| crystal | symmetry | case | theory | remark | result |
|---|---|---|---|---|---|
| ordered AlP$_{0.2}$As$_{0.8}$ | I$\bar{4}$m2, tetragonal | - | GFN1-xTB (tight binding) | - | minimum optical phonon frequency ω$_{min}$ at the Γ point (imaginary modes negative) 54.31 cm^-1 |
| V6ZnAu | Pm-3 | - | MACE-MPA-0 (machine-learned potential) | - | longitudinal sound speed in the polycrystalline material 4.548 km/s; polycrystalline transverse sound velocity 1.854 km/s; Debye characteristic temperature from elastic data 259.1 K |
| KCsH$_{2}$I$_{4}$ | I422, tetragonal | pressurized to 0.5 GPa | HSE06 hybrid DFT | - | calculated E$_{g}$ 4.73 eV |
| Al$_{2}$Ca$_{2}$Se$_{5}$ | P$\bar{3}$m1, trigonal | - | optB88-vdW | without LO-TO splitting | highest phonon wavenumber at q = 0 (without LO–TO splitting) 455 cm^-1 |
| Li2TeF6 | P-31m | - | DFT (PBEsol) | - | m$_{h}$* (harmonic average over directions) 1.418 mₑ; modulus of rigidity (Hill average) 31.18 GPa; E$_{Hill}$ 78.78 GPa; second-order elastic constant C$_{11}$ 88.36 GPa; second-order elastic constant C$_{12}$ 30.41 GPa |
| HfTiZr$_{2}$N$_{4}$ | I4/mmm, tetragonal | - | mBEEF | - | electronic DOS in a window of about ±0.2 eV centered on the Fermi energy 0.353 states/eV per atom |
| SnGeBi$_{2}$Te$_{5}$ | R3m, rhombohedral | +2.4% uniaxial deformation along [1$\bar{1}$00] | r2SCAN+rVV10 | without LO-TO splitting | highest phonon wavenumber at q = 0 (without LO–TO splitting) 171 cm^-1 |
| AlNi$_{2}$Mg | P4/mmm, tetragonal | +1.5% uniaxial deformation along [110] | r2SCAN meta-GGA | - | calculated E$_{g}$ 0.00 eV |